Crystal & Space group & Method & Formation energy per atom [eV/atom] \\
\hline
CaIr$_4$B$_4$ & P4$_2$/n & DFT (r2SCAN) & -0.55 \\
Co3Ir & Cmmm & DFT (r2SCAN) & 0.04 \\
RbAcGeO$_4$ & P2$_1$/m & DFT (r2SCAN) & -2.55 \\
Sr$_2$PtAuIn$_4$ & Amm2 & DFT (r2SCAN) & -0.71 \\
C5H6AgN3O2 & Fdd2, No. 43 & r2SCAN+rVV10 & -0.08 \\
K$_2$AcPu$_3$O$_{12}$ & R$\bar{3}$m & DFT (r2SCAN) & -2.70 \\
NaFe$_2$I$_2$Br$_6$ & P$\bar{1}$ & r2SCAN+U+rVV10 & -0.67 \\
Y$_6$NiTe$_5$ & C2/m & r2SCAN+rVV10 & -1.42 \\
Ag$_2$FeSbO$_6$ & P2$_1$/c & r2SCAN+U & -0.97 \\
Ag2AuSn4 & C2/m & DFT (r2SCAN) & 0.03 \\
Cu2MgMn3O8 & P4332 & r2SCAN+U & -1.80 \\
PPdSe2Y4 & P2/m & DFT (r2SCAN) & -1.69 \\
YRh2Ge & P63/mmc & DFT (r2SCAN) & -0.93 \\
Sr4RhAg3 & Pmm2 & DFT (r2SCAN) & -0.26 \\
Rb$_2$SnO$_3$ & Cmcm & DFT (r2SCAN) & -1.76 \\
Fr$_2$KMn$_2$F$_7$ & I4/mmm & r2SCAN+U & -2.98 \\